Computed values

compound	case	method	remark	proportion of S 3p character in the vertically ionised molecular orbital [%]	proportion of V 4s character in the vertically ionised molecular orbital [%]
gaseous VS2	name: vanadium disulfide	ωB97M-V//ωB97X-D3(BJ)	spin-contaminated	9	7